{"compound": "Pb4SnS4Se", "space_group": "R3m", "method": "DFT-LDA", "V/N [Å^3/atom]": 25.1}
{"compound": "cubic Ba2RhVO6", "space_group": "Fm-3m", "system": "in the Ba2RhNbO6 lattice", "method": "HSE06 hybrid DFT", "calculated band gap [eV]": 1.69}
{"compound": "tetragonal NbCoNiSi2", "space_group": "I-4m2", "method": "r2SCAN meta-GGA", "V/N [Å^3/atom]": 12.7}
{"compound": "trigonal NaGaAsH", "space_group": "P3m1", "method": "r2SCAN meta-GGA", "mass per unit volume [g/cm3]": 3.798, "mean NN distance [angstrom]": 2.041, "unit cell dimension a [angstrom]": 3.949, "lattice parameter c [angstrom]": 5.460, "average of the 3 shortest interatomic distances from the Na site [angstrom]": 2.437}
{"compound": "orthorhombic Ba4N2Se", "space_group": "Cmcm", "method": "PET-OMat-S (machine-learned potential)", "V/N [Å^3/atom]": 29.6}
{"compound": "trigonal NbRuC", "space_group": "P3m1", "method": "HSE06 hybrid DFT", "remark": "doubtful: it includes the strain energy of another functional's geometry", "ΔH_f [eV atom⁻¹]": -0.16}
{"compound": "hexagonal Ta2ZrN3", "space_group": "P63/mmc", "system": "in the Ta2NbN3 lattice", "method": "HSE06 hybrid DFT", "calculated band gap [eV]": 0.00}
{"compound": "trigonal Ga5AlAs6", "space_group": "P31m", "method": "r2SCAN meta-GGA", "V/N [Å^3/atom]": 22.8}
{"compound": "Pd2Ni4ZnCd5", "space_group": "I4/mmm", "system": "at 6 GPa", "method": "rev-vdW-DF2", "V/N [Å^3/atom]": 14.5}
{"compound": "HfZrTa2Ge2", "space_group": "I4mm", "method": "MACE-MPA-0 (machine-learned potential)", "shear modulus (VRH average) [GPa]": 63.37, "Young's modulus E in the Hill approximation [GPa]": 167.5, "C11 [GPa]": 200.6, "C12 [GPa]": 172.5, "C13 [GPa]": 98.77, "C33 [GPa]": 264.5}
{"compound": "tetragonal Ge9Si", "space_group": "I-4", "method": "DFT (PBEsol)", "V/N [Å^3/atom]": 22.5}
{"compound": "monoclinic LuScIn4S8", "space_group": "C2/m", "system": "-2% biaxial strain parallel to (010)", "method": "r2SCAN meta-GGA", "unit cell dimension a [angstrom]": 13.29, "b [angstrom]": 7.922, "lattice parameter c [angstrom]": 7.639, "mass per unit volume [g/cm3]": 4.715, "mean NN distance [angstrom]": 2.572, "shortest S–neighbor distance in the first coordination shell [angstrom]": 2.527}
{"compound": "tetragonal PtNiGe", "space_group": "P4/nmm", "method": "DFT (PBEsol)", "density of electronic states g(E) within roughly 0.2 eV on either side of the Fermi level [states/eV per atom]": 0.156, "shear modulus (VRH average) [GPa]": 41.71, "Young's modulus E in the Hill approximation [GPa]": 117.4, "C11 [GPa]": 258.2, "C12 [GPa]": 182.1, "C13 [GPa]": 167.4}
{"compound": "trigonal HfHgTe2", "space_group": "P3m1", "method": "DFT-LDA", "calculated band gap [eV]": 0.00}
{"compound": "HfZrNi4Cu6", "space_group": "Immm", "method": "vdW-DF2", "V/N [Å^3/atom]": 14.5}
{"compound": "tetragonal Sr2CaCu", "space_group": "P4mm", "method": "SevenNet-0 (machine-learned potential)", "ΔH_f [eV atom⁻¹]": 0.01}
{"compound": "trigonal VW", "space_group": "P-3m1", "system": "periodic 3/3 multilayer", "method": "r2SCAN meta-GGA", "e-ph resistivity at 300 K (I ∥ ab) [micro-ohm cm]": 8.978, "e-ph resistivity at 300 K (I ∥ c) [micro-ohm cm]": 10.92, "electron-phonon coupling constant λ": 0.419, "mean free path l_e of conduction electrons at 300 K [nm]": 7.741}
{"compound": "trigonal Zr6C2B", "space_group": "P-31m", "method": "MACE-MPA-0 (machine-learned potential)", "bulk elastic modulus [GPa]": 100}
{"compound": "NbVRu2", "space_group": "P4/mmm", "method": "DFT (PBEsol)", "bulk elastic modulus [GPa]": 261}
{"compound": "rhombohedral La2Rh3Ge", "space_group": "R-3m", "system": "-4.5% biaxial strain parallel to (0001)", "method": "HSE06 hybrid DFT", "density of electronic states g(E) within roughly 0.2 eV on either side of the Fermi level [states/eV per atom]": 0.433, "strain energy E_s [meV per atom]": 51.59, "average in-plane stress (σ_xx + σ_yy)/2 (tensile > 0) [GPa]": -10.76}
{"compound": "monoclinic B4N3P", "space_group": "Cm", "system": "(001) biaxial strain, ε_∥ = -1.5%, ε_⊥ = 0", "method": "GW (G0W0@r2SCAN)", "calculated band gap [eV]": 1.79}
{"compound": "orthorhombic SrZn2O3", "space_group": "Immm", "method": "SevenNet-0 (machine-learned potential)", "V/N [Å^3/atom]": 12.8}
{"compound": "LaAgSi", "space_group": "I41md", "method": "mBEEF", "V/N [Å^3/atom]": 23.6}
{"compound": "Na2Pd3O4", "space_group": "Immm", "system": "+2% uniaxial strain along [001], other dimensions held", "method": "DD-RSH-CAM", "calculated E_g^dir [eV]": 2.876}
{"compound": "CoNi2Cu", "space_group": "P4/mmm", "system": "on the lattice of CoPt2Cu", "method": "r2SCAN meta-GGA", "density of electronic states g(E) within roughly 0.2 eV on either side of the Fermi level [states/eV per atom]": 0.818, "mean Fermi speed [10⁵ m/s]": 3.431, "electron spin polarization in an energy window around E_F [%]": -60.13, "largest atomic spin magnetic moment [μB]": 2.184}
{"compound": "trigonal SiGe", "space_group": "P3m1", "method": "PET-MAD-S 1.6 (machine-learned potential)", "minimum optical phonon frequency ω_min at the Γ point (imaginary modes negative) [1/cm]": 56.67}
{"compound": "Ti3MoAl2", "space_group": "P-3m1", "method": "HSE06 hybrid DFT", "C44 [GPa]": 77.48, "Poisson's ratio (Hill)": 0.268, "v_L (polycrystal) [km s⁻¹]": 7.169, "polycrystalline transverse sound velocity [km s⁻¹]": 4.035, "Debye temperature from elastic constants [K]": 532.9}
{"compound": "MgPt2Ga", "space_group": "P4/mmm", "method": "N12-SX", "V/N [Å^3/atom]": 14.9}
{"compound": "rhombohedral Mg2BiSbO6", "space_group": "R-3", "method": "SevenNet-0 (machine-learned potential)", "V/N [Å^3/atom]": 13.5}
{"compound": "rhombohedral CdGa4P4Se", "space_group": "R3m", "method": "DFT (PBEsol)", "remark": "doubtful", "⟨ε_∞⟩": 10.39, "isotropically averaged refractive index n(λ → ∞)": 3.224}
{"compound": "V3Ta2MoC6", "space_group": "P4mm", "method": "SevenNet-0 (machine-learned potential)", "bulk elastic modulus [GPa]": 311}
{"compound": "tetragonal MnAg3S4", "space_group": "I-42m", "method": "WC", "density of electronic states g(E) within roughly 0.4 eV on either side of the Fermi level [states/eV per atom]": 0.369, "electron spin polarization in an energy window around E_F [%]": 52.68, "largest atomic spin magnetic moment [μB]": 1.940}